DFT results

* Mg2In9Ga in P4/mmm: r²SCAN+rVV10 mean density of states in a window of roughly ±0.4 eV centred on E_F 0.384 states/eV per atom
* Y3InO in Pm-3m, Sn_In center, site fraction 1/8: SCAN mean density of states in a window of roughly ±0.4 eV centred on E_F 0.677 states/eV per atom
* Ba3ScTi2O9 in P-3m1, N_i^{0} center, supercell size: 30 atoms: r²SCAN+D3(BJ)-ATM mean density of states in a window of roughly ±0.4 eV centred on E_F 0.001 states/eV per atom, net spin magnetic moment per cell 1 Bohr magnetons, largest local spin magnetic moment μ_spin 0.374 Bohr magnetons
* TiSi3TaC5 in P3m1, V_Ti^{0} center, supercell size: 40 atoms: HSE06 hybrid DFT mean density of states in a window of roughly ±0.4 eV centred on E_F 0.151 states/eV per atom
* Sc6Al2CO in Fm-3m, neutral Al interstitial, 30-atom cell: vdW-DF3-opt1 mean density of states in a window of roughly ±0.4 eV centred on E_F 0.537 states/eV per atom
* BaPd6Si4 in P-6m2, Si_i^{0} center, supercell size: 33 atoms: DFT (PBEsol) mean density of states in a window of roughly ±0.4 eV centred on E_F 0.402 states/eV per atom
* SrN in C2/m, P_N center (6-fold site), site fraction 1/16: r2SCAN meta-GGA mean density of states in a window of roughly ±0.4 eV centred on E_F 0.459 states/eV per atom
* Hf2InN in P63/mmc, In_i^{0} center, supercell size: 32 atoms: r2SCAN meta-GGA mean density of states in a window of roughly ±0.4 eV centred on E_F 0.333 states/eV per atom
* EuRhSi3 in I4mm, V_Si^{0} center (4-fold site), supercell size: 25 atoms: r2SCAN meta-GGA mean density of states in a window of roughly ±0.4 eV centred on E_F 1.218 states/eV per atom, DOS spin polarization near E_F 71.39 %, net spin magnetic moment per cell 33.79 Bohr magnetons, largest local spin magnetic moment μ_spin 6.383 Bohr magnetons
* Sr2TiAlO6 in Fm-3m: optB86b-vdW mean density of states in a window of roughly ±0.4 eV centred on E_F 0.480 states/eV per atom
* V3MoGe8 in Immm: mBEEF mean density of states in a window of roughly ±0.4 eV centred on E_F 0.428 states/eV per atom
* MgPt12Ga3 in P4/mmm, neutral Ga vacancy (site 1 of 2), 32-atom cell: WC mean density of states in a window of roughly ±0.4 eV centred on E_F 0.715 states/eV per atom
* Fe3PdNi4 in Pmma: EV93 mean density of states in a window of roughly ±0.4 eV centred on E_F 0.766 states/eV per atom, DOS spin polarization near E_F -58.90 %, largest local spin magnetic moment μ_spin 2.910 Bohr magnetons
* HfPt2NiSi4 in Pm: r2SCAN meta-GGA mean density of states in a window of roughly ±0.4 eV centred on E_F 0.332 states/eV per atom
* HfSc3Zn2Al6 in R3m: MS0 mean density of states in a window of roughly ±0.4 eV centred on E_F 0.589 states/eV per atom
* Zr3MoAl2N2 in P3m1: optB88-vdW mean density of states in a window of roughly ±0.4 eV centred on E_F 0.444 states/eV per atom
* YRuZn4 in F-43m: DFT-LDA mean density of states in a window of roughly ±0.4 eV centred on E_F 0.572 states/eV per atom
* V2CS in R-3m, Se_S center, site fraction 1/7: r2SCAN meta-GGA mean density of states in a window of roughly ±0.4 eV centred on E_F 0.664 states/eV per atom
* HfZrTi4N6 in P3m1, V_N^{0} center (site 5 of 6), supercell size: 48 atoms: HSE06 hybrid DFT mean density of states in a window of roughly ±0.4 eV centred on E_F 0.316 states/eV per atom
* NbIr7 in Fm-3m: OFR2 mean density of states in a window of roughly ±0.4 eV centred on E_F 0.758 states/eV per atom
* Au5CuBi in P4/mmm, Zn_Cu center, site fraction 1/4: DFT (PBEsol) mean density of states in a window of roughly ±0.4 eV centred on E_F 0.361 states/eV per atom
* Hf2Se3Te in Pm, Sb substituting for Se (site 2 of 3), 1 in 12: rVV10 mean density of states in a window of roughly ±0.4 eV centred on E_F 0.272 states/eV per atom
* Ti3Ta3Ge4 in Amm2: DFT-LDA mean density of states in a window of roughly ±0.4 eV centred on E_F 0.413 states/eV per atom
* Cr2GaSe4 in Fd-3m: DFT (PBEsol) mean density of states in a window of roughly ±0.4 eV centred on E_F 0.363 states/eV per atom, DOS spin polarization near E_F 16.00 %, largest local spin magnetic moment μ_spin 2.975 Bohr magnetons